We ran r2SCAN+U on rhombohedral Fe3Cr2P6TeO24 (space group R3) and found that its ⟨q_Bader⟩(Fe) is 1.89 e, its ⟨q_Bader⟩(Cr) is 1.99 e, its ⟨q_Bader⟩(P) is 3.89 e, its ⟨q_Bader⟩(Te) is 2.52 e and its ⟨q_Bader⟩(O) is -1.48 e.
We ran r2SCAN on cubic VCrMnAl (space group F-43m) and found that its ⟨q_Bader⟩(V) is 0.58 e, its ⟨q_Bader⟩(Cr) is -0.35 e, its ⟨q_Bader⟩(Mn) is -0.92 e and its ⟨q_Bader⟩(Al) is 0.69 e.